First-principles data

r2SCAN+rVV10 predicts that C14H12F2N4S2 (P-1, no. 2) has an electron effective mass m* of 4.60 m_e. r2SCAN shifted to the HSE06 gap predicts that CsKGeF6 (P312) has a photon energy at which the direct absorption coefficient reaches 1 μm⁻¹ of 8.81 eV, a computed E_onset − Eg of 0.61 eV, a photon energy at which the direct absorption coefficient reaches 10 μm⁻¹ of 9.30 eV, a direct-transition absorption coefficient α(589 nm) of 0.00 per μm and an ideal solar conversion efficiency of a 0.5 micron thick PV cell without phonon-assisted absorption of 0.0 %. r2SCAN+rVV10 predicts that cubic Br6K2Sn (Fm-3m, no. 225) has a computed energy band gap of 1.49 eV. r2SCAN+rVV10 gives CH6N5NaO3 (C2/c, no. 15) an energy separation between the two highest valence bands of 0.03 eV. r2SCAN shifted to the HSE06 gap predicts that CoLiN2Sr2 (P42/mnm, no. 136) has a computed E_onset − Eg of 0.27 eV, a photon energy at which the direct absorption coefficient reaches 10 μm⁻¹ of 2.16 eV, a direct-transition absorption coefficient α(589 nm) of 4.1 per μm and an ideal solar conversion efficiency of a 0.5 micron thick PV cell without phonon-assisted absorption of 24.0 %. r2SCAN predicts that AlCu5Pt4 (P-1, no. 2) has a CIELAB lightness L* of 82, an a* (CIELAB colour) of -1, a b* (CIELAB color) of 3 and a metric chroma C*ab of 3. r2SCAN+rVV10 predicts that C8H8CuF6N4Sb (P-1, no. 2) has an average Bader volume of Cu of 14.4 Å³, an average Bader volume of Sb of 8.2 Å³, an average Bader volume of C of 10.0 Å³, an average Bader volume of N of 14.2 Å³, an average Bader volume of H of 5.7 Å³ and an average Bader volume of F of 16.6 Å³. HSE06 gives KRb2SbSe4 (I-42m, no. 121) a computed min. direct gap of 2.51 eV, a bandgap calculated with spin–orbit coupling (SOC) of 2.45 eV and a computed minimum direct band gap with spin-orbit coupling of 2.45 eV. r2SCAN predicts that CuH2Na5O4 (Pnma, no. 62) has a formation energy from the elements of -1.34 eV per atom. r2SCAN+U predicts that CrF9Mn2Tl3 (C2/m, no. 12) has an average spin moment per Mn atom including induced moments of 5 μ_B and an average spin moment per Cr atom including induced moments of 4 μ_B. r2SCAN gives C4Cr4U (I4/m, no. 87) an average Bader volume of U of 16.4 Å³, an average Bader volume of Cr of 9.4 Å³ and an average Bader volume of C of 10.9 Å³. r2SCAN predicts that O14P2Pb3TeZn3 (P321, no. 150) has an electron DOS effective mass of 0.52 m_e, an effective density of states in the conduction band at 300 K of 9.3e+18 per cm³, a CB1–CB2 separation of 1.13 eV, a hole effective mass mh* of 5.6 m_e, a density-of-states mass md* for holes of 7.6 m_e and an effective DOS Nv (T = 300 K) of 5.2e+20 per cm³. r2SCAN gives HfMgO6Sc2 (R3, no. 146) a modulus of rigidity (G) of 85.2 GPa, a Young's modulus of 220 GPa, a Poisson's ratio ν of 0.29, a crystal density of 5.58 g cm⁻³, a bulk modulus (K) of 173 GPa and a universal anisotropy index A^U of 0.18. r2SCAN predicts that CoNi4W (C2/m, no. 12) has a total magnetic moment per atom of 0.52 Bohr magnetons per atom. r2SCAN+U gives perovskite O3SrU a B/G of 2.56, a P-wave velocity VP of 4.95 km s⁻¹, a sound velocity vT (shear mode) of 2.51 km s⁻¹, an average sound speed v_avg of 2.81 km s⁻¹, a Debye characteristic temperature of 332 K and a minimum lattice contribution to the thermal conductivity of 0.87 W/(m K). r2SCAN+rVV10 gives Br5Cs2LiTl (Cmc21, no. 36) a bandgap calculated with spin–orbit coupling (SOC) of 0.00 eV.